wurtzite-type AlN, (0001) epitaxial film, 0% biaxial strain, polarization reversal of 48 formula units along the lowest path found without constraints by r²SCAN+rVV10 => saddle-point volume per cation site 21.05 Å3, c/a at the transition state 1.626, computed band gap (at the transition state) 4.45 eV
an adlayer of CH3O on Ni(111), 0.85 nm² cell by optB88-vdW//rev-vdW-DF2 (remark: not checked against measurements; the surface itself rearranges; at best metastable in rev-vdW-DF2; a forced packing, past saturation) => adlayer energy of formation normalized per adsorbate, 11.8 adsorbates per nm², reference gases CH₄, H₂O and H₂ 1.47 eV
regular hafnium-oxygen bond near the interface of amorphous HfO₂ on amorphous In₂O₃, 2.0 Å into the amorphous HfO2 from interface 1, total charge 0, reaction: among the atoms of Hf-O + HF, a step that breaks O-H and forms O-H by RPBE (remark: one path at one site in one model; not checked against measurements) => reaction energy, ΔE 0.37 eV
MoO(NH₂)(OH) on Mo/N-terminated β-Mo₂N(001) by r²SCAN+rVV10//rev-vdW-DF2 (remark: the same calculation in rev-vdW-DF2 missed its lab check) => formation energy referenced to solid Mo and gas-phase NH₃, H₂O and H₂ -3.15 eV
Al(C₂H₅)₂* + ScCl₃* -> Al(C₂H₅)₂Cl* + ScCl₂* on Al/Sc-terminated Al₃Sc (111) by harmonic transition-state theory on RPBE//rev-vdW-DF2 (remark: a lower path, on which other bonds change too, may exist; only an estimate, as no saddle converged) => common logarithm of the rate constant of the forward reaction in s⁻¹ per site, at 200 °C and unit coverages -0.1, common logarithm of the rate constant of the forward reaction in s⁻¹ per site, at 300 °C and unit coverages 2.1, common logarithm of the rate constant of the forward reaction in s⁻¹ per site, at 400 °C and unit coverages 3.6, log10 of the reverse reaction rate per site in s⁻¹ at unit coverages and 300 °C 8.6
4H-SiC (space group P63mc), Ge migration by the interstitial mechanism, path: the lowest for long-range travel within one plane, charge +2 by DFT (r2SCAN) (remark: a rival form or path lies close; not checked against measurements) => diffusion barrier at -1.5% volume change under isotropic (hydrostatic) strain 2.095 eV, diffusion barrier at +1.5% volume change under isotropic (hydrostatic) strain 2.018 eV, diffusion barrier at -2% equibiaxial strain in the (001) plane 2.284 eV, diffusion barrier at +2% equibiaxial strain in the (001) plane 1.899 eV, migration energy at -1% strain under uniaxial stress along [100], most favorable orientation 2.034 eV, migration energy at +1% strain under uniaxial stress along [100], most favorable orientation 1.976 eV
lutetium-doped zinc blende AlN, 33.3 at.% on the cation sublattice, fully relaxed Al₃₂Lu₁₆N₄₈ supercell, one special quasi-random structure by DFT (r2SCAN) (remark: not checked against measurements) => unit-cell parameter a 4.613 Å
the reaction SiCl3CH2CHCH2* → CH2CHCH2* + SiCl3* on Si-terminated CoSi2(111) by r²SCAN+rVV10//rev-vdW-DF2 (remark: the same calculation in rev-vdW-DF2 missed its lab check) => ETS − EIS, with the adsorbed reactant as initial state 1.62 eV, transition-state energy relative to the gas-phase reactant 0.75 eV